When AgHfZn(10-10) surface [P-62m, No. 189] (20.1 Å thick) is calculated with HSE12s (remark: doubtful: it includes the strain energy of another functional's geometry), the surface energy is 1.6 J/m².
When the (10-10) surface of ScCu3Ga2 [P63/mmc] (3.6 Å film) is calculated with SOGGA (remark: doubtful: it includes the strain energy of another functional's geometry), the surface energy is 1.7 J/m².
When the (110) surface of V2Ir3Al [P4/mmm] (5.9 Å film) is calculated with rMS-RPBEl (remark: doubtful: it includes the strain energy of another functional's geometry), the surface energy is 2.9 J/m².
We ran DFT (PBEsol) on InSe4Y8(101) surface [I4/m, No. 87] (7.5 Å thick) and found that its surface energy is 1.1 J/m².
We ran r2SCAN+SOC on CaMg2Rh(010) surface [Pnma, No. 62] (3.9 Å thick) (remark: doubtful: it includes the strain energy of another functional's geometry) and found that its surface energy is 0.8 J/m².
We ran r2SCAN meta-GGA on fluorite-type F2Ra(110) surface (6.7 Å thick) and found that its surface energy is 0.5 J/m².
When Al3CoCu2Hf2Zr(110) surface [Amm2, No. 38] (5.6 Å thick) is calculated with HSE06 hybrid DFT (remark: doubtful: it includes the strain energy of another functional's geometry), the surface energy is 2.3 J/m².
We ran r2SCAN meta-GGA on the (110) surface of TaNbCo [Fmmm] (6.4 Å film) and found that its surface energy is 2.9 J/m².
We ran PET-OMAD-S (machine-learned potential) on the (110) surface of HfZrSi2 [P4/mmm] (10.6 Å film) and found that its surface energy is 1.2 J/m².
We ran DFT-LDA on the (010) surface of Zr2S3 [C2/m] (21.4 Å film) (remark: doubtful: it includes the strain energy of another functional's geometry) and found that its surface energy is 0.9 J/m².
When Ir4NiRh4(100) surface [I4/mmm, No. 139] (8.0 Å thick) is calculated with r2SCAN meta-GGA, the surface energy is 3.0 J/m².
We ran DFT-LDA on Te(0001) surface [P3_121, No. 152] (4.0 Å thick) and found that its surface energy is 0.7 J/m².
When Mg3Rh2Zn4(100) surface [C2/m, No. 12] (8.3 Å thick) is calculated with r2SCAN meta-GGA, the surface energy is 1.5 J/m².
We ran HSE06 hybrid DFT on BaPb4Se5(010) surface [Immm, No. 71] (6.2 Å thick) and found that its surface energy is 0.1 J/m².
We ran HSE06 hybrid DFT on GaPt2SbZr2(110) surface [I-42d, No. 122] (6.6 Å thick) (remark: doubtful: it includes the strain energy of another functional's geometry) and found that its surface energy is 1.9 J/m².
When the (10-10) surface of Pd6AlSn2 [P-62m] (6.1 Å film) is calculated with DFT (PBEsol), the surface energy is 1.4 J/m².